Computed values

We ran r2SCAN on a (102) slab of WTa2Dy2CaN6 (Pnma, orthorhombic) and found that its work function is 2.52 eV.
We ran r2SCAN on a (21-30) slab of Ga3WTa4C (P6_322, hexagonal) and found that its work function is 4.70 eV.